Computed values

Q: What does DFT-r2SCAN give for the neutral germanium vacancy (V_Ge) in tetragonal Ge2Zr3 in P4/mbm, tetragonal (simulation box of 30 atoms)?
A: The average outward relaxation of the first-neighbor shell around the defect is -0.006 angstrom and the maximum host-atom displacement is 0.049 angstrom.

Task: estimate the DFT-r2SCAN result for a neutral Y vacancy in Y2ScCu3 in P4/mmm (24-atom cell) (remark: doubtful: the result may have an error that comes from the set-up or the analysis).
Answer: average outward relaxation of the first-neighbor shell around the defect 0.092 angstrom

Q: What does DFT-r2SCAN give for the neutral selenium vacancy (V_Se) (next to 4 In) in rhombohedral GeIn4Se8Sn in R3m, rhombohedral (simulation box of 28 atoms)?
A: The average outward relaxation of the first-neighbor shell around the defect is -0.258 angstrom and the maximum host-atom displacement is 1.462 angstrom.

Q: What does DFT-r2SCAN give for a neutral Sn vacancy in WSn3S4Se4 in R3m (48-atom cell)?
A: The average outward relaxation of the first-neighbor shell around the defect is 0.077 angstrom and the maximum host-atom displacement is 0.319 angstrom.

Q: What does DFT-r2SCAN give for a neutral cobalt antisite on the tin site (Co_Sn) in hexagonal CoSn2Zr6 in P-62m, hexagonal (simulation box of 27 atoms)?
A: The average outward relaxation of the first-neighbor shell around the defect is -0.201 angstrom and the maximum host-atom displacement is 0.330 angstrom.

Q: What does DFT-r2SCAN give for a neutral As vacancy (next to 2 Ca, 1 Hf and 3 Y) in CaY2HfAs4 in P2/m (32-atom cell)?
A: The average outward relaxation of the first-neighbor shell around the defect is 0.055 angstrom and the maximum host-atom displacement is 0.215 angstrom.

Task: estimate the DFT-r2SCAN result for a neutral Sn vacancy in Ag2SnSb in P21/m (32-atom cell).
Answer: average outward relaxation of the first-neighbor shell around the defect -0.006 angstrom and maximum host-atom displacement 0.218 angstrom

Task: estimate the DFT-r2SCAN result for a neutral Hf-on-Ni antisite in HfNi4Si2 in P42/mnm (28-atom cell).
Answer: average outward relaxation of the first-neighbor shell around the defect 0.109 angstrom and maximum host-atom displacement 0.261 angstrom

Q: What does DFT-r2SCAN give for a neutral phosphorus antisite on the arsenic site (P_As) (next to 2 Nb and 4 Ta) in monoclinic As3Nb4P3Ta2 in Cm, monoclinic (simulation box of 36 atoms)?
A: The average outward relaxation of the first-neighbor shell around the defect is -0.046 angstrom and the maximum host-atom displacement is 0.048 angstrom.

Task: estimate the DFT-PBEsol result for the neutral tin vacancy (V_Sn) (6-fold site) in triclinic AgCl6Sn2Tl in P1, triclinic (simulation box of 30 atoms).
Answer: average outward relaxation of the first-neighbor shell around the defect -0.011 angstrom and maximum host-atom displacement 1.573 angstrom

Q: What does DFT-r2SCAN give for a neutral niobium antisite on the tantalum site (Nb_Ta) in tetragonal C4NbTa2Ti in P4/mmm, tetragonal (simulation box of 32 atoms)?
A: The average outward relaxation of the first-neighbor shell around the defect is 0.013 angstrom and the maximum host-atom displacement is 0.017 angstrom.

Q: What does DFT-r2SCAN give for the neutral gallium vacancy (V_Ga) (site 2 of 2) in monoclinic Ga2HgS2Se2 in C2, monoclinic (simulation box of 35 atoms)?
A: The average outward relaxation of the first-neighbor shell around the defect is -0.461 angstrom and the maximum host-atom displacement is 0.928 angstrom.

Q: What does r2SCAN+D3(BJ) give for the neutral scandium vacancy (V_Sc) (site 1 of 2) in rhombohedral GeSc2Se4 in R3m, rhombohedral (simulation box of 28 atoms)?
A: The average outward relaxation of the first-neighbor shell around the defect is 0.086 angstrom and the maximum host-atom displacement is 0.198 angstrom.

Q: What does DFT-r2SCAN give for a neutral Pd-on-Ge antisite in La3PdSn3Ge2 in P31m (27-atom cell)?
A: The average outward relaxation of the first-neighbor shell around the defect is -0.039 angstrom and the maximum host-atom displacement is 0.469 angstrom.

Q: What does DFT-r2SCAN give for a neutral aluminum antisite on the copper site (Al_Cu) in tetragonal AlCuTi4 in P4/mmm, tetragonal (simulation box of 24 atoms)?
A: The average outward relaxation of the first-neighbor shell around the defect is 0.031 angstrom and the maximum host-atom displacement is 0.046 angstrom.

Task: estimate the DFT-r2SCAN result for the neutral nitrogen vacancy (V_N) (next to 1 Cr, 4 Nb and 1 Ti) in tetragonal Cr2N5NbTi2 in I4mm, tetragonal (simulation box of 50 atoms) (remark: not the ground state).
Answer: average outward relaxation of the first-neighbor shell around the defect -0.109 angstrom and maximum host-atom displacement 0.153 angstrom

Q: What does DFT-r2SCAN give for the neutral silicon vacancy (V_Si) (site 7 of 7) in monoclinic C3Ge4Si7 in Cm, monoclinic (simulation box of 42 atoms) (remark: doubtful: the result may have an error that comes from the set-up or the analysis)?
A: The average outward relaxation of the first-neighbor shell around the defect is 0.383 angstrom.

Q: What does DFT-r2SCAN give for a neutral Pt vacancy (site 5 of 5) in VPt12Au3 in P4/mmm (32-atom cell)?
A: The average outward relaxation of the first-neighbor shell around the defect is -0.043 angstrom and the maximum host-atom displacement is 0.169 angstrom.

Q: What does DFT-r2SCAN give for a neutral scandium antisite on the tellurium site (Sc_Te) in tetragonal Sc2Te in I4/mmm, tetragonal (simulation box of 30 atoms)?
A: The average outward relaxation of the first-neighbor shell around the defect is 0.008 angstrom and the maximum host-atom displacement is 0.067 angstrom.

Task: estimate the DFT-r2SCAN result for the neutral nickel vacancy (V_Ni) (next to 6 Cu and 6 Ni) in trigonal Cu2Ni7 in P-31m, trigonal (simulation box of 27 atoms).
Answer: average outward relaxation of the first-neighbor shell around the defect -0.013 angstrom and maximum host-atom displacement 0.036 angstrom

Q: What does r2SCAN+rVV10 give for a neutral tin antisite on the germanium site (Sn_Ge) in trigonal GeSnTe3 in P-31m, trigonal (simulation box of 30 atoms)?
A: The average outward relaxation of the first-neighbor shell around the defect is 0.149 angstrom and the maximum host-atom displacement is 0.189 angstrom.

Task: estimate the DFT-r2SCAN result for the neutral yttrium vacancy (V_Y) (site 2 of 2) in tetragonal Pt12TaY3 in P4/mmm, tetragonal (simulation box of 32 atoms).
Answer: average outward relaxation of the first-neighbor shell around the defect -0.083 angstrom and maximum host-atom displacement 0.182 angstrom

Q: What does DFT-r2SCAN give for the neutral nitrogen vacancy (V_N) (5-fold site) in monoclinic N2OZr2 in C2/m, monoclinic (simulation box of 30 atoms)?
A: The average outward relaxation of the first-neighbor shell around the defect is 0.078 angstrom and the maximum host-atom displacement is 0.167 angstrom.

Q: What does r2SCAN+D3(BJ) give for a neutral mercury antisite on the sulfur site (Hg_S) (next to 2 Hg) in triclinic CdHg5S6 in P1, triclinic (simulation box of 24 atoms)?
A: The average outward relaxation of the first-neighbor shell around the defect is 0.321 angstrom and the maximum host-atom displacement is 0.567 angstrom.

Q: What does DFT-r2SCAN give for a neutral Ti vacancy in ZrTiN2 in P-3m1 (32-atom cell)?
A: The average outward relaxation of the first-neighbor shell around the defect is 0.115 angstrom and the maximum host-atom displacement is 0.118 angstrom.

Q: What does DFT-r2SCAN give for a neutral platinum antisite on the silver site (Pt_Ag) in orthorhombic AgAl3CuPt in Pmm2, orthorhombic (simulation box of 24 atoms)?
A: The average outward relaxation of the first-neighbor shell around the defect is -0.049 angstrom and the maximum host-atom displacement is 0.085 angstrom.

Task: estimate the DFT-r2SCAN result for the neutral tin vacancy (V_Sn) (next to 2 S and 4 Te) in monoclinic HfS2SnTe2 in Cm, monoclinic (simulation box of 36 atoms).
Answer: average outward relaxation of the first-neighbor shell around the defect -0.136 angstrom and maximum host-atom displacement 1.067 angstrom

Task: estimate the DFT-r2SCAN result for the neutral carbon vacancy (V_C) in tetragonal CSn2Y4 in I4/mmm, tetragonal (simulation box of 35 atoms).
Answer: average outward relaxation of the first-neighbor shell around the defect 0.074 angstrom and maximum host-atom displacement 0.277 angstrom

Task: estimate the DFT-r2SCAN result for the neutral lanthanum vacancy (V_La) in tetragonal InLa2Pd2 in P4/mbm, tetragonal (simulation box of 30 atoms).
Answer: average outward relaxation of the first-neighbor shell around the defect -0.059 angstrom and maximum host-atom displacement 0.145 angstrom

Task: estimate the DFT-r2SCAN result for the neutral niobium vacancy (V_Nb) in cubic BaLi3Nb4O12 in Im-3, cubic (simulation box of 40 atoms).
Answer: average outward relaxation of the first-neighbor shell around the defect 0.152 angstrom and maximum host-atom displacement 1.399 angstrom

Q: What does DFT-r2SCAN give for the neutral lanthanum vacancy (V_La) in triclinic La2ScTe6Y3 in P-1, triclinic (simulation box of 36 atoms)?
A: The average outward relaxation of the first-neighbor shell around the defect is -0.115 angstrom and the maximum host-atom displacement is 0.135 angstrom.

Task: estimate the DFT-r2SCAN result for the neutral iron vacancy (V_Fe) (site 1 of 2) in rhombohedral BiFe2NaO6 in R3, rhombohedral (simulation box of 40 atoms).
Answer: average outward relaxation of the first-neighbor shell around the defect 0.211 angstrom and maximum host-atom displacement 0.615 angstrom